First-principles data

Pt₆GaGe (I-42m), (001)-plane biaxial strain: -0.8% | PET-OMat-S (machine-learned potential) | strain energy: 1.176 meV atom⁻¹ | avg. in-plane stress (+ = tension): -1.527 GPa
WAl₈ (I4/mmm), (001) in-plane biaxial strain of +2%, no out-of-plane cell relaxation | EAM (force field) (remark: doubtful: it relaxed to a cell whose proportions differ from the given one's by over 8%) | strain energy: 5.266 meV atom⁻¹ | avg. in-plane stress (+ = tension): 2.348 GPa
ordered CuGa₀.₅Al₀.₅O₂ (P-3m1), (0001)-plane biaxial strain: +1.6% | revTPSS | strain energy: 4.192 meV atom⁻¹ | avg. in-plane stress (+ = tension): 4.694 GPa
RbLi₂BrCl₂ (Immm), +1.6% strain applied along the [010] axis | DFT-LDA | strain energy: 0.528 meV atom⁻¹ | stress along the uniaxial loading direction (positive for tension): 0.502 GPa
C₁₄H₄S₁₂ (P-1), (010)-plane biaxial strain: +2.4% | rVV10 | strain energy: 1.787 meV atom⁻¹ | avg. in-plane stress (+ = tension): 0.751 GPa
ordered MgMo₀.₇₅W₀.₂₅N₂ (Imm2), (001)-plane biaxial strain: -3% | MACE-MPA-0 (machine-learned potential) | strain energy: 23.71 meV atom⁻¹ | avg. in-plane stress (+ = tension): -12.98 GPa
ordered LiSn₀.₅Ge₀.₅S₂ (Cm), (100) in-plane biaxial strain of -1.5%, no out-of-plane cell relaxation | r²SCAN | strain energy: 3.457 meV atom⁻¹ | avg. in-plane stress (+ = tension): -1.621 GPa
CaSiP₂O₈ (C2/c), -3.6% strain along [001], no Poisson relaxation | PET-OMat-S (machine-learned potential) | strain energy: 8.062 meV atom⁻¹ | stress along the uniaxial loading direction (positive for tension): -6.435 GPa
Co₆SiSb (P4/mmm), -2.25% strain along [001], no Poisson relaxation | GGA-PBEsol | strain energy: 6.105 meV atom⁻¹ | stress along the uniaxial loading direction (positive for tension): -7.613 GPa
ordered Sr₂Zn₀.₅Cd₀.₅Si₂OS₆ (P-4), +1% strain applied along the [100] axis | GGA-PBEsol | strain energy: 0.428 meV atom⁻¹ | stress along the uniaxial loading direction (positive for tension): 0.617 GPa
Zr₂Sn₃Se₁₀ (C2/m), +1.6% strain along [010], no Poisson relaxation | rev-vdW-DF2 | strain energy: 2.056 meV atom⁻¹ | stress along the uniaxial loading direction (positive for tension): 1.597 GPa
ordered In₀.₈Al₀.₂As (Cm), (100)-plane biaxial strain: +0.75% | GGA-PBEsol | strain energy: 0.995 meV atom⁻¹ | avg. in-plane stress (+ = tension): 0.792 GPa
Au5Al (P4/mmm), +1.6% biaxial strain in the (001) plane | r²SCAN (remark: doubtful) | strain energy: 3.301 meV atom⁻¹
K2NiF4-type Sr₂SnO₄ (I4/mmm), -3% strain along [110], no Poisson relaxation | rigid-ion Morse (force field) | strain energy: 9.039 meV atom⁻¹ | stress along the uniaxial loading direction (positive for tension): -6.688 GPa
FeIr₃ (Pm-3m), -1.6% strain applied along the [001] axis | PET-OMat-S (machine-learned potential) | strain energy: 3.099 meV atom⁻¹ | stress along the uniaxial loading direction (positive for tension): -4.354 GPa
VPd₅ (Cmmm), (100)-plane biaxial strain: -1.6% | MEAM (force field) | strain energy: 4.525 meV atom⁻¹ | avg. in-plane stress (+ = tension): -3.196 GPa
Mg₆SnAl (P4/mmm), (100)-plane biaxial strain: +0.5% | SevenNet-0 (machine-learned potential) | strain energy: 0.177 meV atom⁻¹ | avg. in-plane stress (+ = tension): 0.257 GPa
ordered Cd₀.₂₅Hg₀.₅Zn₀.₂₅Te (I-4), (001)-plane biaxial strain: -1.6% | Stillinger-Weber (force field) | strain energy: 2.972 meV atom⁻¹ | avg. in-plane stress (+ = tension): -0.923 GPa
Cr6IrRh (Pm-3), +1% biaxial strain in the (001) plane | PET-OMat-S (machine-learned potential) | strain energy: 3.237 meV atom⁻¹ | avg. in-plane stress (+ = tension): 4.073 GPa
NaTiSe₄ (P2₁/c), (010)-plane biaxial strain: +3% | DFT-LDA | strain energy: 8.002 meV atom⁻¹ | avg. in-plane stress (+ = tension): 1.814 GPa
ordered In₀.₇₅Ga₀.₂₅As (Amm2), (001)-plane biaxial strain: +1.5% | r2SCAN50 | strain energy: 6.154 meV atom⁻¹ | avg. in-plane stress (+ = tension): 2.167 GPa
ZrTe5 (Cmcm), -3% biaxial strain in the (001) plane, other dimensions held | MACE-MPA-0+D3(BJ) (machine-learned potential) | strain energy: 11.76 meV atom⁻¹ | avg. in-plane stress (+ = tension): -1.993 GPa
NbV₄Rh₅ (P4/mmm), +2.4% strain along [100], no Poisson relaxation | MACE-MPA-0 (machine-learned potential) | strain energy: 8.720 meV atom⁻¹ | stress along the uniaxial loading direction (positive for tension): 7.844 GPa
Cu3AsS4 (P-43m), +1% biaxial strain in the (111) plane | PET-MAD-S 1.6 (machine-learned potential) | strain energy: 1.825 meV atom⁻¹ | avg. in-plane stress (+ = tension): 1.529 GPa